DFT results

Within MACE-MPA-0 (machine-learned potential), Cd3MgS2Se2 (space group P3m1, #156) is found to have a G_Hill of 15.06 GPa, a Young's modulus (Voigt–Reuss–Hill average) of 40.73 GPa, an elastic stiffness constant C11 of 66.81 GPa, an elastic stiffness constant C12 of 39.22 GPa, an elastic stiffness constant C13 of 30.87 GPa and an elastic stiffness constant C33 of 77.66 GPa.